Computed values

According to RPBE, O1 Se1 Zn2 [Cmmm] (remark: doubtful: it includes the strain energy of another functional's geometry) has an alloy formation enthalpy from the P42/mnm parent compounds ZnO and ZnSe of 79.44 meV atom⁻¹.